Computed values

When a Cl atom (bonded to 2 Zn of the surface) of reacted TaCl5 (split into Cl4Ta (on O and Zn) and Cl (on Zn)) on hydroxylated wurtzite ZnO(0001), with 5.6 bridging OH per nm² (coverage 0.92 per nm²) is calculated with r²SCAN on r²SCAN+rVV10 geometries (remark: the slab has an unscreened polarization field; other products may be lower), the initial-state Bader charge of Cl (no core hole) is -0.66 e, the Cl Bader charge (core-hole state, incl. hole charge) is 0.02 e and the number of electrons gained by the adsorbate on core-hole formation from Bader analysis, which overestimates the charge transfer is 0.23.
When interstitial hydrogen in amorphous indium tin oxide (In:Sn = 1:1) (mean across sites) is calculated with HSE06 (relaxed in HSE06) (remark: a learned potential made the glass; not checked against measurements), the lowest barrier for a single proton hop to another O in the +1 charge state is 0.81 eV.
When the band of the N-H stretch of weakly hydrogen-bonded NH bonded to two Si (one mode per cell) at the reacting site before the step N-H* + Ru(EtCp)(dmpd) → N-Ru(EtCp)* + Hdmpd (dmpd = 2,4-dimethylpentadienyl) on NH₂/NH-terminated β-Si₃N₄(0001) (6.0 NH₂ nm⁻², 6.0 NH nm⁻²) (cell area 1.5 nm²) is calculated with DFT (PBEsol) (remark: not checked against measurements; rough, from few k-points), the integrated IR absorption intensity per cell, summed over both in-plane polarisations is 430 km/mol.
We ran rev-vdW-DF2 on the reaction C2H2* → 2 CH* on Al/Co-terminated CoAl(110) precovered with 4.4 AlCl per nm² (0.91 nm² cell) (remark: this method missed its lab check on clean surfaces' barriers; the barrier may be too high, as the path starts above the reactants' lowest state) and found that its reaction barrier measured from the adsorbed reactant is 1.76 eV, its E_a,rev (from separately adsorbed products) is 1.34 eV and its change in apparent activation energy relative to the clean surface, both measured from the gas phase is 0.14 eV.